First-principles data

DFT (PBEsol) predicts that a single Al adatom on W(110) (remark: the same calculation in r2SCAN+rVV10 missed its lab check on barriers) has a lowest-barrier direction's hop activation energy of 0.555 eV.
RPBE gives a single molybdenum adatom on Cu(100) whose surface layer is a quarter Pd (remark: not checked against measurements; the added element's arrangement is assumed) a lowest-barrier direction's hop activation energy of 0.465 eV and an energy barrier for the exchange mechanism with a surface atom of 0.584 eV.
r2SCAN+rVV10 gives a single Ge adatom on Ir(111) (remark: this method missed its lab check on barriers) a lowest-barrier direction's hop activation energy of 0.207 eV.
r2SCAN+rVV10 gives an individual Nb adatom on top of the second pseudomorphic Nb layer on Mo(110) (remark: not checked against measurements; functionals disagree on its spin; the added element's arrangement is assumed) a lowest-barrier direction's hop activation energy of 0.173 eV.
RPBE predicts that an isolated Mo atom adsorbed on Ru(0001) covered by two pseudomorphic Rh overlayers (remark: not checked against measurements; the added element's arrangement is assumed) has a lowest-barrier direction's hop activation energy of 0.495 eV.
RPBE gives an isolated Rh adatom on Rh(111) with in-surface Ag at a concentration of 1/4 ML (remark: not checked against measurements; functionals disagree on its spin; the added element's arrangement is assumed) a lowest-barrier direction's hop activation energy of 0.905 eV and an energy barrier for the exchange mechanism with a surface atom of 1.212 eV.
r2SCAN+rVV10 gives a single molybdenum adatom on Ta(110) whose surface layer is a quarter Cu (remark: not checked against measurements; the added element's arrangement is assumed) a lowest-barrier direction's hop activation energy of 1.323 eV and an energy barrier for the exchange mechanism with a surface atom of 0.584 eV.
HSE06//r2SCAN+rVV10 predicts that a single Ir atom adsorbed on the Cl-passivated Si(100)-2×1 surface with one Cl per dimer atom (remark: the same calculation in r2SCAN+rVV10 missed its lab check on barriers; the adatom is metastable, as it's lower once it enters or rearranges the surface; it may sink or react before it hops; it lies within the top layers, so is no ordinary adatom; the saddle lies beneath the surface) has a lowest-barrier direction's hop activation energy of 1.179 eV.
rev-vdW-DF2 predicts that a single Mo adatom on monolayer WS2 (remark: the same calculation in r2SCAN+rVV10 missed its lab check on barriers; assumes that the spin changes freely along the path; functionals disagree on its spin) has a lowest-barrier direction's hop activation energy of 0.376 eV.
RPBE gives an isolated Co adatom on Co(10-10) (remark: the same calculation in r2SCAN+rVV10 missed its lab check on barriers) a lowest-barrier direction's hop activation energy of 0.159 eV, an activation energy for adatom hopping in the second easiest direction of 0.907 eV and an energy barrier for the exchange mechanism with a surface atom of 1.026 eV.
HSE06//r2SCAN+rVV10 predicts that a single Al adatom on 1L-MoS2 (remark: the same calculation in r2SCAN+rVV10 missed its lab check on barriers; the program warned about an electronic state) has a lowest-barrier direction's hop activation energy of 0.150 eV.
rev-vdW-DF2 gives an isolated Ir adatom on graphene (remark: the same calculation in r2SCAN+rVV10 missed its lab check on barriers) a lowest-barrier direction's hop activation energy of 0.037 eV.
r2SCAN+rVV10 predicts that Al adatom on Al(111), ε_biax = −3% (remark: not checked against measurements) has a lowest-barrier direction's hop activation energy of 0.029 eV.